Cu$_{3}$NbSe$_{2}$S$_{2}$ [#35] was studied in r²SCAN, where its temperature derivative of the energy gap at 300 K equals -0.22 meV/K, its zero-point renormalisation (ZPR) of E$_{g}$ equals -33 meV, its band gap renormalization at 300 K equals -79 meV, its temperature-induced bandgap shift from 0 K to 300 K equals -46 meV and its isotropic average of the electronic dielectric tensor equals 6.60.
Ba2PdHfO6 [Fm-3m] was studied in r²SCAN, where its phonon-induced slope of E$_{g}$(T) at 300 K without thermal expansion equals -0.43 meV/K, its explicit (electron-phonon) part of the zero-point shift of E$_{g}$ equals -376 meV and its electron-phonon renormalization of the band gap at 300 K (fixed lattice) equals -442 meV.
Within r²SCAN, MgSnN2 [Pna21] is found to have a slope of E$_{g}$(T) at 300 K from lattice expansion alone of -0.06 meV/K, a band gap shift due to zero-point lattice expansion of -35 meV and a ΔE$_{g}$(300 K) from thermal expansion (incl. zero-point) of -41 meV.
Within r²SCAN, ZnSnSbP [#9] is found to have a phonon-induced slope of E$_{g}$(T) at 300 K without thermal expansion of -0.21 meV/K, an explicit (electron-phonon) part of the zero-point shift of E$_{g}$ of -28 meV and an electron-phonon renormalization of the band gap at 300 K (fixed lattice) of -75 meV.
Within r²SCAN, orthorhombic Cu$_{8}$GeS$_{6}$ is found to have a phonon-induced slope of E$_{g}$(T) at 300 K without thermal expansion of -0.20 meV/K, an explicit (electron-phonon) part of the zero-point shift of E$_{g}$ of -68 meV and an electron-phonon renormalization of the band gap at 300 K (fixed lattice) of -101 meV.
stannite CuZn$_{2}$InS$_{4}$ [#121] was studied in r²SCAN, where its temperature derivative of the energy gap at 300 K equals -0.38 meV/K, its zero-point renormalisation (ZPR) of E$_{g}$ equals -99 meV, its band gap renormalization at 300 K equals -168 meV, its temperature-induced bandgap shift from 0 K to 300 K equals -69 meV and its isotropic average of the electronic dielectric tensor equals 6.60.
Within r²SCAN, Si is found to have a phonon-induced slope of E$_{g}$(T) at 300 K without thermal expansion of -0.22 meV/K, an explicit (electron-phonon) part of the zero-point shift of E$_{g}$ of -62 meV and an electron-phonon renormalization of the band gap at 300 K (fixed lattice) of -100 meV.
Within r²SCAN, ordered In$_{0.75}$Al$_{0.25}$P [#215] is found to have a phonon-induced slope of E$_{g}$(T) at 300 K without thermal expansion of -0.34 meV/K, an explicit (electron-phonon) part of the zero-point shift of E$_{g}$ of -63 meV and an electron-phonon renormalization of the band gap at 300 K (fixed lattice) of -133 meV.